When orthorhombic BiZnCu (space group Cmcm) is calculated with HISS+SOC, the electronic density of states near the Fermi level (within about 0.2 eV) is 0.258 states/eV per atom.
We ran r2SCAN-L on cubic RhRuZrAg (space group F-43m) (constrained to the MgZrRuRh lattice) and found that its electronic density of states near the Fermi level (within about 0.2 eV) is 1.088 states/eV per atom and its mean Fermi velocity ⟨vF⟩ is 2.615 10⁵ m/s.
When tetragonal Sn₂Co (space group I4/mcm) (-3% uniaxial deformation along [110]) is calculated with MS2, the electronic density of states near the Fermi level (within about 0.2 eV) is 0.463 states/eV per atom.
We ran r2SCAN-L on tetragonal MgCa₂Ba (space group P4/mmm) and found that its electronic density of states near the Fermi level (within about 0.2 eV) is 1.321 states/eV per atom and its mean Fermi velocity ⟨vF⟩ is 2.685 10⁵ m/s.
We ran LDA+U on trigonal Ga₂FeO₄ (space group P-3m1) and found that its electronic density of states near the Fermi level (within about 0.2 eV) is 0.226 states/eV per atom, its spin polarisation in the vicinity of the Fermi level is -90.50 % and its maximum local spin moment is 3.828 μ_B.
When Y3PdGa2 (space group P4/mmm) is calculated with HSE, the electronic density of states near the Fermi level (within about 0.2 eV) is 0.347 states/eV per atom.
When Cu2AlBiO6 (space group R3) is calculated with LDA, the electronic density of states near the Fermi level (within about 0.2 eV) is 1.058 states/eV per atom and the maximum local spin moment is 0.000 μ_B.
When Ta7W (space group Cmmm) is calculated with LDA (VWN), the electronic density of states near the Fermi level (within about 0.2 eV) is 1.198 states/eV per atom.
We ran rSCAN on Sc3Ru2Cd (space group P4/mmm) (remark: doubtful) and found that its electronic density of states near the Fermi level (within about 0.2 eV) is 0.630 states/eV per atom.
We ran GGA-PBEsol on monoclinic ordered SrHf₀.₅Zr₀.₅P₂ (space group P2/m) and found that its electronic density of states near the Fermi level (within about 0.2 eV) is 0.152 states/eV per atom, its Hill shear modulus is 52.75 GPa, its Hill-averaged Young's modulus is 130.6 GPa, its ν_VRH is 0.238, its longitudinal wave speed cL in a polycrystal is 5.344 km s⁻¹ and its transverse sound velocity vt of the polycrystalline aggregate is 3.135 km s⁻¹.
We ran r2SCAN+rVV10 on orthorhombic Pt₅Os (space group Cmmm) and found that its electronic density of states near the Fermi level (within about 0.2 eV) is 1.215 states/eV per atom.
When tetragonal LiZrMg₂ (space group P4/mmm) is calculated with HSE, the electronic density of states near the Fermi level (within about 0.2 eV) is 0.621 states/eV per atom and the mean Fermi velocity ⟨vF⟩ is 4.921 10⁵ m/s.
We ran r²SCAN on In4NP2Sb (space group P3m1) and found that its electronic density of states near the Fermi level (within about 0.2 eV) is 0.091 states/eV per atom.
We ran r²SCAN on orthorhombic PdV₃ (space group Cmmm) and found that its electronic density of states near the Fermi level (within about 0.2 eV) is 1.030 states/eV per atom, its mean Fermi velocity ⟨vF⟩ is 3.165 10⁵ m/s, its isotropically averaged Drude plasma energy is 5.176 eV and its orientationally averaged ρλ figure of merit is 7.431 10⁻¹⁶ Ω m².
When orthorhombic Pd₂Nb (space group Immm) is calculated with r²SCAN, the electronic density of states near the Fermi level (within about 0.2 eV) is 0.589 states/eV per atom, the mean Fermi velocity ⟨vF⟩ is 5.709 10⁵ m/s, the isotropically averaged Drude plasma energy is 5.997 eV and the orientationally averaged ρλ figure of merit is 8.491 10⁻¹⁶ Ω m².
When AlCu (space group I41/amd) is calculated with SCAN, the electronic density of states near the Fermi level (within about 0.2 eV) is 0.341 states/eV per atom and the mean Fermi velocity ⟨vF⟩ is 9.239 10⁵ m/s.
We ran HSE on hexagonal In₃Ru₂Ti₃ (space group P-62m) and found that its electronic density of states near the Fermi level (within about 0.2 eV) is 0.609 states/eV per atom.
We ran HSE on tetragonal RhRuBa₂Ge₂ (space group P-4m2) (remark: doubtful: it relaxed to a cell whose proportions differ from the given one's by over 8%) and found that its electronic density of states near the Fermi level (within about 0.2 eV) is 0.700 states/eV per atom.
We ran LDA on cubic Laves phase Co₂Ti and found that its electronic density of states near the Fermi level (within about 0.2 eV) is 1.394 states/eV per atom.
When cubic CdZr₃C (space group Pm-3m) is calculated with r2SCAN+rVV10, the electronic density of states near the Fermi level (within about 0.2 eV) is 0.501 states/eV per atom.
When LaCaSi4 (space group P6/mmm) is calculated with r2SCAN-L, the electronic density of states near the Fermi level (within about 0.2 eV) is 0.503 states/eV per atom.
We ran r²SCAN on rhombohedral Ru₃NbSi₄ (space group R3) (constrained to the NbCo₃Si₄ lattice) and found that its electronic density of states near the Fermi level (within about 0.2 eV) is 0.460 states/eV per atom.
We ran PBEsol+SOC on YMn2GeSi (space group I4mm) and found that its electronic density of states near the Fermi level (within about 0.2 eV) is 0.570 states/eV per atom, its maximum local spin moment is 1.886 μ_B and its maximum on-site orbital magnetic moment (absolute value) is 0.026 μ_B.
We ran GGA-PBEsol on tetragonal Ni₅Co (space group P4/mmm) (+1.6% uniaxial deformation along [110]) and found that its electronic density of states near the Fermi level (within about 0.2 eV) is 1.387 states/eV per atom, its spin polarisation in the vicinity of the Fermi level is -75.80 %, its maximum local spin moment is 1.717 μ_B, its strain energy is 1.612 meV/atom and its uniaxial stress σ (positive in tension) is 3.089 GPa.
We ran r2SCAN+rVV10 on cubic FeSi₂ (space group Fm-3m) (biaxial ε∥ = +1%, (111) plane) and found that its electronic density of states near the Fermi level (within about 0.2 eV) is 0.841 states/eV per atom, its mean Fermi velocity ⟨vF⟩ is 4.204 10⁵ m/s, its strain energy is 1.772 meV/atom and its direction-averaged in-plane stress σip (positive for tension) is 2.292 GPa.
When hexagonal ZnCo₃ (space group P-6m2) is calculated with HSE, the electronic density of states near the Fermi level (within about 0.2 eV) is 0.383 states/eV per atom, the spin polarisation in the vicinity of the Fermi level is -41.50 % and the maximum local spin moment is 2.192 μ_B.
We ran HISS on tetragonal Cu₂BaBP (space group I4mm) and found that its electronic density of states near the Fermi level (within about 0.2 eV) is 0.311 states/eV per atom.
We ran LDA on tetragonal CuF (space group I4/mmm) and found that its electronic density of states near the Fermi level (within about 0.2 eV) is 0.624 states/eV per atom, its mean Fermi velocity ⟨vF⟩ is 1.859 10⁵ m/s and its maximum local spin moment is 0.000 μ_B.
We ran LDA on tetragonal AuCuBa₂O₄ (space group P4/mmm) (-3% biaxial strain parallel to (100), zero out-of-plane strain) and found that its electronic density of states near the Fermi level (within about 0.2 eV) is 0.653 states/eV per atom and its maximum local spin moment is 0.000 μ_B.
We ran WC on orthorhombic PdNiV₄ (space group Cmmm) (biaxial ε∥ = -3%, (001) plane) and found that its electronic density of states near the Fermi level (within about 0.2 eV) is 1.034 states/eV per atom.
When trigonal In₂NAs (space group P3m1) (biaxial ε∥ = +1.5%, (10-10) plane) is calculated with HSE, the electronic density of states near the Fermi level (within about 0.2 eV) is 0.127 states/eV per atom.
We ran PBEsol+SOC on trigonal Ga₃AuSc₂ (space group P3m1) and found that its electronic density of states near the Fermi level (within about 0.2 eV) is 0.272 states/eV per atom.